Bi4Hf5 (I4/m) was studied in HSE12s, where its density of states within about 0.2 eV of the Fermi level equals 0.818 states/eV per atom.
Within PBEsol, Fe2LaMgSb2 (P-3m1) is found to have a density of states within about 0.2 eV of the Fermi level of 1.164 states/eV per atom and a largest spin moment on one atom of 1.807 μB.
ordered PtCoGe0.5Si1.5 (Pm) (+3.6% [001]/[010] shear strain) was studied in optB88-vdW, where its density of states within about 0.2 eV of the Fermi level equals 0.247 states/eV per atom, its energy relative to the unstrained cell equals 5.686 meV/atom and its shear stress equals 3.564 GPa.
Mn3Ge (P6_3/mmc) was studied in HISS, where its density of states within about 0.2 eV of the Fermi level equals 0.354 states/eV per atom, its spin polarisation near the Fermi level equals -28.78 % and its largest spin moment on one atom equals 3.626 μB. Experimentally, it has an ordered moment of 2 μB (hexagonal, for Mn, neutron diffraction).
Within PBEsol+SOC, Pt2Fe5 (C2/m) is found to have a density of states within about 0.2 eV of the Fermi level of 0.865 states/eV per atom, a largest spin moment on one atom of 2.725 μB and a largest orbital moment on one atom, in size of 0.069 μB.
Within PBEsol, AlAg2AuSc4 (R-3m) is found to have a density of states within about 0.2 eV of the Fermi level of 0.846 states/eV per atom, a shear modulus (Hill average) of 35.41 GPa, a Young's modulus (Hill average) of 94.53 GPa, an elastic constant C11 of 156.7 GPa, an elastic constant C12 of 73.48 GPa and an elastic constant C13 of 55.65 GPa.
PdO2F5 (P1) (at 1 GPa) was studied in r2SCAN+rVV10, where its density of states within about 0.2 eV of the Fermi level equals 0.678 states/eV per atom.
Within PBEsol, In2Pd2AgAu (P3m1) (under biaxial strain of +3% in the (0001) plane) is found to have a density of states within about 0.2 eV of the Fermi level of 0.378 states/eV per atom and a mean in-plane stress, positive in tension of 6.855 GPa.
TaTi5SiC3 (P3m1) was studied in r2SCAN, where its density of states within about 0.2 eV of the Fermi level equals 0.643 states/eV per atom.
Within r2SCAN, AuCu3 (Pmm2) is found to have a density of states within about 0.2 eV of the Fermi level of 0.284 states/eV per atom and a mean Fermi velocity of 9.745 10⁵ m/s.
Within PBEsol, Al2CuPt2CoTa2 (P-4m2) is found to have a density of states within about 0.2 eV of the Fermi level of 0.535 states/eV per atom, a spin polarisation near the Fermi level of -29.92 % and a largest spin moment on one atom of 0.869 μB.
Ga2Ir3Fe (P4/mmm) (under biaxial strain of -1% in the (110) plane) was studied in PBEsol, where its density of states within about 0.2 eV of the Fermi level equals 0.481 states/eV per atom, its spin polarisation near the Fermi level equals -50.77 %, its largest spin moment on one atom equals 3.002 μB, its energy relative to the unstrained cell equals 3.737 meV/atom and its mean in-plane stress, positive in tension equals -4.368 GPa.
Al2CuNi (Imm2) was studied in AM05, where its density of states within about 0.2 eV of the Fermi level equals 0.393 states/eV per atom and its mean Fermi velocity equals 6.486 10⁵ m/s.
Within mTASK, MgMoTiC (P6_3mc) is found to have a density of states within about 0.2 eV of the Fermi level of 0.497 states/eV per atom.
Within HSE06, Al3Ni3RuTi (Amm2) is found to have a density of states within about 0.2 eV of the Fermi level of 0.359 states/eV per atom.
ZrCu8 (I4/mmm) was studied in PBEsol, where its density of states within about 0.2 eV of the Fermi level equals 0.637 states/eV per atom.
Within PBEsol, hcp nickel (P6_3/mmc) (uniaxial [0001] strain of -1.5%) is found to have a density of states within about 0.2 eV of the Fermi level of 2.024 states/eV per atom, a mean Fermi velocity of 2.073 10⁵ m/s, a spin polarisation near the Fermi level of -83.30 %, a largest spin moment on one atom of 0.632 μB, an energy relative to the unstrained cell of 2.356 meV/atom and a uniaxial stress, positive in tension of -4.627 GPa. Experiment gives unstrained Ni (fcc, Fm-3m) an ordered moment of 0.6 μB (for Ni, 0 K, neutron diffraction).
Within rMS-RPBEl, Co7Ta2 (C2/m) is found to have a density of states within about 0.2 eV of the Fermi level of 0.918 states/eV per atom, a spin polarisation near the Fermi level of -41.65 % and a largest spin moment on one atom of 1.408 μB.
Within vdW-DF, RuCoCaGe2 (I-4m2) (uniaxial [001] strain of +2.4%) is found to have a density of states within about 0.2 eV of the Fermi level of 0.590 states/eV per atom.
plutonium disilicide (PuSi2) (P6/mmm) was studied in WC+SOC (remark: not the ground state), where its density of states within about 0.2 eV of the Fermi level equals 1.771 states/eV per atom, its mean Fermi velocity equals 1.001 10⁵ m/s and its largest spin moment on one atom equals 4.185 μB.
Al5Ni3IrRu (Cm) was studied in HSE06, where its density of states within about 0.2 eV of the Fermi level equals 0.339 states/eV per atom.
NiPt2Co2 (Imm2) (under biaxial strain of -0.75% in the (001) plane) was studied in r2SCAN, where its density of states within about 0.2 eV of the Fermi level equals 0.911 states/eV per atom, its spin polarisation near the Fermi level equals -68.20 % and its largest spin moment on one atom equals 2.024 μB.
Ag2BaSbSi (I4mm) (keeping the BaAg2GeSi lattice) was studied in r2SCAN-L, where its density of states within about 0.2 eV of the Fermi level equals 0.277 states/eV per atom.
Cd3PrBi2 (P-3m1) was studied in PBEsol+SOC, where its density of states within about 0.2 eV of the Fermi level equals 1.478 states/eV per atom, its largest spin moment on one atom equals 2.126 μB and its largest orbital moment on one atom, in size equals 2.206 μB.